| Compound | Space group | System | Functional | Remark | Result |
|---|---|---|---|---|---|
| ordered Sn0.5Ge0.5Si2N4 | Pm | ε_biax = +2.4% in the (001) plane | DFT-PBE | - | hole conductivity effective mass (directional harmonic mean) 1.229 m_e; mean biaxial stress (tension positive) 7.374 GPa |
| GaB5N6 | P-62m | - | GFN1-xTB (tight binding) | doubtful: it relaxed to a cell whose proportions differ from the given one's by over 8% | hole conductivity effective mass (directional harmonic mean) 1.263 m_e |
| GaTaN2O | C2/m | - | DFT-PBEsol | - | hole conductivity effective mass (directional harmonic mean) 0.721 m_e |
| ordered In0.5Ga0.5S | - | isolated sheet | optB86b-vdW | - | hole conductivity effective mass (directional harmonic mean) 3.925 m_e |
| ordered W0.75Mo0.25Se1.75Te0.25 | Cm | - | GFN1-xTB (tight binding) | - | hole conductivity effective mass (directional harmonic mean) 1.006 m_e |
| Y3AlO6 | Cm | +2.4% biaxial strain in the (001) plane | DFT-PBEsol | doubtful | hole conductivity effective mass (directional harmonic mean) 3.362 m_e |
| TiSiC2 | P3m1 | ε_biax = +1.5% in the (0001) plane | DFT-PBEsol | - | hole conductivity effective mass (directional harmonic mean) 0.345 m_e; strain-induced change in total energy 4.365 meV per atom; mean biaxial stress (tension positive) 4.052 GPa |
| ordered Sr0.5Ca1.5ZnN2 | Amm2 | ε_biax = -0.75% in the (001) plane | DFT (LDA) | doubtful | hole conductivity effective mass (directional harmonic mean) 0.763 m_e |